α-cristobalite SiO2(101) with 4.9 single silanols per nm², reaction O-SiI3* + H2O → O-SiI2(OH)* + HI (co-reactant's ligand exchange; following O-H* + SiI4 → O-SiI3* + HI; the grafted Si is bonded to one O of the surface), 1.63 nm² cell
functional: transition-state theory on RPBE//r²SCAN+rVV10
remark: r2SCAN+rVV10 missed its lab check on barriers
log10(k/s⁻¹) from the adsorbed state at 300 °C: 2.6
log10(k/s⁻¹) from the adsorbed state at 400 °C: 3.9

β-Si3N4(0001) with respective NH2 and NH surface densities of 6.0 and 6.0 nm⁻², reaction N-Zr(C5H5)(NH2)(NMe2)* + NH3 → N-Zr(C5H5)(NH2)2* + HNMe2 (co-reactant's ligand exchange; following N-H* + ZrCp(NMe2)3 → N-Zr(C5H5)(NMe2)2* + HNMe2 and then N-Zr(C5H5)(NMe2)2* + NH3 → N-Zr(C5H5)(NH2)(NMe2)* + HNMe2; the grafted Zr is bonded to one NH of the surface), calculated in a cell of 1.50 square nanometers
functional: transition-state theory on rev-vdW-DF2//r²SCAN+rVV10
remark: r2SCAN+rVV10 missed its lab check on barriers
log10(k/s⁻¹) from the adsorbed state at 300 °C: 5.0
log10(k/s⁻¹) from the adsorbed state at 400 °C: 6.2

clean adatom-covered Si(111)-(2×2) surface, reaction GeH3SiH3(g) → GeH3* + SiH3* (dissociative adsorption; GeH3 goes to the Si adatom and SiH3 to the Si rest atom) at an adatom and the nearest rest atom (bare Si and bare Si), cell cross-section 1.54 nm² parallel to the surface
functional: transition-state theory on rev-vdW-DF2//r²SCAN+rVV10
remark: r2SCAN+rVV10 missed its lab check on barriers
log10(k/s⁻¹) from the adsorbed state at 800 °C: 9.2
log10(k/s⁻¹) from the adsorbed state at 1000 °C: 9.6

bare monoclinic ZrO2(-111), reaction N2H4 → NHNH2* + H* (dissociative adsorption), calculated in a cell of 1.33 square nanometers
functional: transition-state theory on r²SCAN+rVV10
remark: this method missed its lab check on barriers; a higher saddle may lie on the way
log10(k/s⁻¹) from the adsorbed state at 100 °C: 1.3
log10(k/s⁻¹) from the adsorbed state at 200 °C: 3.8
log10(k/s⁻¹) from the adsorbed state at 300 °C: 5.4
log10(k/s⁻¹) from the adsorbed state at 400 °C: 6.5

otherwise bare Ge(001)-(2×1) strained −1.5% in plane, reaction GeH3* → GeH2* + H* (decomposition of an adsorbed fragment; the group's H moves to a surface Ge atom that is three or more bonds from its site) at the two atoms of one dimer (Ge-GeH3 and Ge-H), cell cross-section 2.48 nm² parallel to the surface
functional: transition-state theory on rev-vdW-DF2//r²SCAN+rVV10
remark: r2SCAN+rVV10 missed its lab check on barriers; a lower path may exist
lg(k/s⁻¹) at 300 °C: 3.6
lg(k/s⁻¹) at 400 °C: 4.9
lg(k/s⁻¹) at 500 °C: 5.9

clean Ta(110), reaction CoCp(CO)2 → Co(C5H5)(CO)* + CO* (dissociative adsorption), cell cross-section 1.23 nm² parallel to the surface
functional: transition-state theory on r²SCAN+rVV10
remark: this method missed its lab check on barriers; a structure isn't fully relaxed
log10(k/s⁻¹) from the adsorbed state at 100 °C: 7.4
log10(k/s⁻¹) from the adsorbed state at 200 °C: 8.6
log10(k/s⁻¹) from the adsorbed state at 300 °C: 9.4
log10(k/s⁻¹) from the adsorbed state at 400 °C: 10.0

otherwise clean GaAs(001)-β2(2×4), reaction SiH3* → SiH2* + H* (decomposition of an adsorbed fragment; the group's H moves to a surface As atom that is three or more bonds from its site, and its Si atom bonds to a surface Ga atom that is two bonds from its site) at a threefold atom at the trench's edge and the dimer atom that it bears (Ga-SiH3 and As-H), 2.55 nm² cell
functional: transition-state theory on HSE06-D3(BJ)//r²SCAN+rVV10
remark: r2SCAN+rVV10 missed its lab check on barriers
lg(k/s⁻¹) at 400 °C: -0.6
lg(k/s⁻¹) at 550 °C: 1.7
lg(k/s⁻¹) at 700 °C: 3.4

chlorinated α-Al2O3(0001) (5.1 nm⁻² terminal Cl, 5.1 nm⁻² bridging OH), reaction O-H* + BCl3 → O-BCl2* + HCl (first ligand exchange), calculated in a cell of 1.37 square nanometers
functional: transition-state theory on HSE06-D3(BJ)//r²SCAN+rVV10
remark: r2SCAN+rVV10 missed its lab check on barriers
log10(k/s⁻¹) from the adsorbed state at 300 °C: -1.8
log10(k/s⁻¹) from the adsorbed state at 400 °C: 0.5